{"compound": "orthorhombic NbTi₂Hf₂N₅", "space_group": "Imm2", "system": "(010) facet, film thickness 4.4 Å", "method": "DFT-PBE", "remark": "doubtful: it includes the strain energy of another functional's geometry", "surface energy [J/m²]": 1.34}
{"compound": "monoclinic MnLi₂O₂F", "space_group": "Cc", "system": "(010) facet, film thickness 8.7 Å", "method": "MACE-MPA-0 (machine-learned potential)", "surface energy [J/m²]": 1.04}
{"compound": "orthorhombic NbTa₂CN₂", "space_group": "Amm2", "system": "(010) facet, film thickness 4.6 Å", "method": "PET-OMAD-S (machine-learned potential)", "surface energy [J/m²]": 3.12}
{"compound": "orthorhombic WTi", "space_group": "Cmmm", "system": "(100) facet, film thickness 11.0 Å", "method": "SevenNet-l3i5 (machine-learned potential)", "surface energy [J/m²]": 2.75}